At the r²SCAN level, a Cu dopant on an Ag site (next to 3 Ga and 6 Sc) in ScAgGa in P31m, #157 (1 in 9) shows a lattice constant a of 7.385 angstrom, a c lattice constant of 3.447 angstrom, an average distance from the dopant site to its 9 nearest neighbors of 2.725 angstrom and a relative change in mean atomic volume of -1.256 %.

According to HSE, the (100) surface of Y2Au2Bi in P4/mbm (11.8 Å film) has a WF of 3.61 eV.

According to r²SCAN, the (10$\bar{1}$0) MgAu$_2$AgAl$_2$ surface in P$\bar{3}$m1, #164 (15.5 Å film) has a nearest-neighbor distance averaged over all atoms of 2.648 angstrom, a height difference between the highest and lowest nuclei in the film of 14.15 angstrom and a min. internuclear distance of 2.519 angstrom.

At the HISS level, the (110) Fe$_2$Al surface in I4$_1$/amd, #141 (6.3 Å film) shows a N(E) within ~0.2 eV of E$_F$ of 0.235 states/eV per atom, a spin polarisation near the Fermi level of 15.10 % and a largest single-site spin moment (m$_{max}$) of 3.220 μB.

At the GGA-PBEsol level, the (110) tetragonal GeP surface (5.0 Å film) shows a γ$_{surf}$ of 0.55 J m-2.

At the HSE level, a (101) film of Ra2TeH2 (about 8 Å thick (on the ordered crystal's own axes), with F for the outermost H) shows a calculated E$_g$ (direct) of 2.090 eV.

According to GGA-PBEsol, a Zn dopant on a Ga site in VGa$_2$Al$_8$ in P$\bar{1}$, #2 (1 in 6) has a N(E) within ~0.4 eV of E$_F$ of 0.429 states/eV per atom.

According to SevenNet-l3i5 (machine-learned potential), a neutral As-on-In antisite defect (site 5 of 7) in In$_7$GaAs$_5$Sb$_3$ in R3m, #160 (48-atom cell, from the pure elements) has an energy of formation of 1.14 eV.

At the PBEsol+D3(BJ) level, a Cu dopant on a Mg site in åkermanite (Ca$_2$MgSi$_2$O$_7$) (1 in 4) shows a total spin magnetic moment of the cell of 1 μB and a largest single-site spin moment (m$_{max}$) of 0.600 μB.

At the GGA-PBEsol level, Ti$_5$Mo in P$\bar{1}$, #2 shows a N(E) within ~0.2 eV of E$_F$ of 1.247 states/eV per atom.

According to HSE, the (11-20) surface of SrNiCuSi in R3m (4.0 Å film) has a WF of 3.11 eV.

At the DD-RSH-CAM level, KInCl3 in R3 shows a calculated largest gap near E$_F$ of 4.548 eV and a calculated E$_{LUMO}$ − E$_{HOMO}$ of 4.548 eV.

At the HSE level, the (010) BaSr$_5$O$_6$ surface in C2/m, #12 (11.0 Å film) shows a calculated bandgap of 2.74 eV.

According to GGA-PBEsol, Li$_2$AgAsS$_4$ in I$\bar{4}$2m, #121 has a Debye temperature from elastic wave velocities of 249.6 K.

According to r²SCAN, Pd substituting for Co in Ta2Co in I4/mcm (1 in 8) has a lattice constant a of 6.126 angstrom, a c lattice constant of 4.973 angstrom, an average distance from the dopant site to its 10 nearest neighbors of 2.652 angstrom and a relative change in mean atomic volume of 1.701 %.

According to WC, ZrVN$_2$ in P3m1, #156 has a N(E) within ~0.4 eV of E$_F$ of 0.639 states/eV per atom.

According to mBEEF, Y$_3$Fe$_4$B$_4$C$_3$ in I4/mmm, #139 (remark: doubtful: it includes the strain energy of another functional's geometry) has a formation energy from the elements of -0.38 eV atom⁻¹.

At the r2SCAN+D3(BJ)-ATM level, the (11$\bar{2}$0) La$_2$RuAlO$_6$ surface in R$\bar{3}$, #148 (11.1 Å film) shows an ionization potential of 4.33 eV.

At the SCAN+rVV10 level, a neutral Mg vacancy (site 1 of 3) in Mg$_5$Pt$_6$Al in Immm, #71 (24-atom cell) shows a N(E) within ~0.4 eV of E$_F$ of 0.224 states/eV per atom.

At the r2SCAN+D3(BJ) level, Te substituting for Se (next to 1 Sn and 2 Ta) in VSn2TaSe8 in P2/m (1 in 16) (remark: doubtful: the cells may differ in a second way, such as a distortion that only some of them made, so their differences needn't come from the stated change) shows a spin polarisation near the Fermi level of 37.14 %, a total spin magnetic moment of the cell of 2.611 μB and a largest single-site spin moment (m$_{max}$) of 1.650 μB.

At the HSE level, the (010) CsAuTe$_2$Se surface in C2/c, #15 (13.2 Å film) shows an ionization potential of 4.41 eV.

According to r²SCAN, Zr$_2$Rh$_2$In in P4/mbm, #127 has a formation energy from the elements of -0.79 eV atom⁻¹.

At the vdW-DF-cx level, the (11$\bar{2}$0) CoPt$_2$Ni surface in R$\bar{3}$m, #166 (5.3 Å film) shows a N(E) within ~0.2 eV of E$_F$ of 1.477 states/eV per atom, a spin polarisation near the Fermi level of -69.44 % and a largest single-site spin moment (m$_{max}$) of 2.072 μB.

According to HSE12, Ga$_4$NP$_2$As in Cm, #8 has a calculated E$_g$ (direct) of 0.714 eV.